r²SCAN+rVV10 shifted to the HSE06 gap run on C5H11N (No. 14) finished: refractive index n (λ → ∞) = 1.59, ion-clamped dielectric constant = 2.54, real refractive index (589 nm) = 1.61, double refraction at long wavelengths = 0.016, Δn at 589 nm = 0.017, νd = 63
r2SCAN run on ZrCaP (No. 129) finished: Zr 4d electron count per atom (filled states) = 3.3, normalized first moment of the occupied Zr 4d projected density of states about EF = -1.62 eV, P 3p electron count per atom (filled states) = 4.4, normalized first moment of the occupied P 3p projected density of states about EF = -3.40 eV
r²SCAN+rVV10 shifted to the HSE06 gap run on K2C6O4Br2·2H2O (No. 14) finished: principal refractive index at 589 nm (26° from a) = 1.78, refractive index n along [010] at λ = 589 nm = 1.92, RI at 589 nm (16° from the c axis) = 2.38
r2SCAN run on Pd7Mn (No. 65) finished: Bader volume averaged over Mn sites = 10.7 Å³, Bader volume averaged over Pd sites = 15.5 Å³
r²SCAN+rVV10 run on InSr3N (No. 221) finished: real part of the dielectric function at 633 nm = 3.3, absorptive part ε2 of the complex permittivity for 633 nm light = 5.8
r2SCAN run on Sc6Sb3AsSe2 (No. 12) finished: volume-specific absorption cross-section σ_abs/V of a small sphere in H₂O (400–700 nm) = 13 μm²/μm³, volume-specific absorption cross-section σ_abs/V of a small sphere in H₂O (700–1350 nm) = 7.9 μm²/μm³
r²SCAN+rVV10 run on C8H17BrN2 (No. 4) finished: K/μ = 2.84, longitudinal sound velocity = 3.49 km/s, transverse acoustic velocity = 1.71 km/s, Debye velocity = 1.92 km/s, Debye temperature θD = 282 K, κL,min = 0.94 W/m·K
r²SCAN+U run on Ni5FeO4(BO3)2 (Pmc21) finished: Ni 3d electron count per atom (filled states) = 8.2, occupied Ni 3d band center relative to the valence band maximum = -3.05 eV, Fe 3d electron count per atom (filled states) = 5.7, occupied Fe 3d band center relative to the valence band maximum = -6.13 eV, B 2p electron count per atom (filled states) = 1.0, occupied B 2p band center relative to the valence band maximum = -5.70 eV